Simulation summary

r2SCAN+rVV10 shifted to the HSE06 gap predicts that SnS in Cmc21 has a calculated absorption onset energy minus bandgap of 0.20 eV, a direct optical absorption onset E_onset at 10 μm⁻¹ of 2.19 eV, an α_direct at λ = 589 nm of 6.1 per μm and an ideal solar cell efficiency η (thickness L = 0.5 μm, direct absorption) of 25.2 %.
r2SCAN+rVV10 shifted to the HSE06 gap gives orthorhombic BeK2Po2 in Ibam, orthorhombic a calculated absorption onset energy minus bandgap of 0.06 eV, a direct optical absorption onset E_onset at 10 μm⁻¹ of 3.23 eV, an α_direct at λ = 589 nm of 0.00 per μm and an ideal solar cell efficiency η (thickness L = 0.5 μm, direct absorption) of 11.8 %.
r2SCAN+rVV10 shifted to the HSE06 gap gives monoclinic SnPb2CaS4 in P2/m, monoclinic a calculated absorption onset energy minus bandgap of 0.24 eV, a direct optical absorption onset E_onset at 10 μm⁻¹ of 1.75 eV, an α_direct at λ = 589 nm of 22 per μm and an ideal solar cell efficiency η (thickness L = 0.5 μm, direct absorption) of 9.7 %.
r2SCAN+U+rVV10 shifted to the HSE06 gap gives monoclinic SnTiTlCl6 in C2/c, monoclinic a calculated absorption onset energy minus bandgap of 0.16 eV, a direct optical absorption onset E_onset at 10 μm⁻¹ of 3.50 eV, an α_direct at λ = 589 nm of 0.00 per μm and an ideal solar cell efficiency η (thickness L = 0.5 μm, direct absorption) of 6.6 %.
r2SCAN shifted to the HSE06 gap predicts that tetragonal Cu2EuBaSe2F2 in P4mm, tetragonal has a calculated absorption onset energy minus bandgap of 0.25 eV, a direct optical absorption onset E_onset at 10 μm⁻¹ of 3.16 eV, an α_direct at λ = 589 nm of 0.00 per μm and an ideal solar cell efficiency η (thickness L = 0.5 μm, direct absorption) of 12.8 %.
r2SCAN+U shifted to the HSE06 gap gives tetragonal TaNiO4 in I4_1md, tetragonal a calculated absorption onset energy minus bandgap of 0.07 eV, a direct optical absorption onset E_onset at 10 μm⁻¹ of 2.20 eV, an α_direct at λ = 589 nm of 0.088 per μm and an ideal solar cell efficiency η (thickness L = 0.5 μm, direct absorption) of 19.3 %.
r2SCAN+rVV10 shifted to the HSE06 gap gives Y4Se5S in C2/m a calculated absorption onset energy minus bandgap of 1.98 eV, a direct optical absorption onset E_onset at 10 μm⁻¹ of 3.17 eV, an α_direct at λ = 589 nm of 0.19 per μm and an ideal solar cell efficiency η (thickness L = 0.5 μm, direct absorption) of 3.6 %.
r2SCAN+U shifted to the HSE06 gap gives monoclinic WCaSbO6 in C2/c, monoclinic a calculated absorption onset energy minus bandgap of 0.25 eV, a direct optical absorption onset E_onset at 10 μm⁻¹ of 2.28 eV and an ideal solar cell efficiency η (thickness L = 0.5 μm, direct absorption) of 16.9 %.